DFT results

Within r²SCAN+rVV10, In on Ge's site in free-standing monolayer GeSe (puckered) (remark: not checked against measurements) is found to have a formation energy when neutral (from solid In and diamond-structure Ge) of -0.12 eV.
Within PBE0-D3(BJ)//ωB97X-D3(BJ), the gas-phase ion-pair formation e⁻ + MoHCl4 → MoHCl3⁺ + Cl⁻ + e⁻ (remark: not checked against measurements) is found to have a thermochemical threshold energy at 0 K of 7.73 eV.